Calculated properties

Formula; Space group; System; Theory; Result
trigonal Cs2PbF6; P-3m1, trigonal; 4.5 GPa; PBE0; volume per atom 17.9 Å³/atom
tetragonal La4Pd2Zn2BC; I4/mmm, tetragonal; -; DFT (r2SCAN); "C33 187.9 GPa; C44 17.17 GPa; isotropic Poisson ratio (VRH) 0.334; polycrystalline longitudinal elastic wave velocity vl 4.098 km s⁻¹; shear sound speed (polycrystalline) 2.047 km s⁻¹; elastic Debye temperature θD 239.2 K"
antifluorite Na2Se; -; -; DFT (PBEsol); "isotropic Poisson ratio (VRH) 0.248; polycrystalline longitudinal elastic wave velocity vl 4.121 km s⁻¹; shear sound speed (polycrystalline) 2.384 km s⁻¹; elastic Debye temperature θD 266.1 K"
monoclinic Pb2SnSTeSe; C2, monoclinic; -; TM; volume per atom 28.8 Å³/atom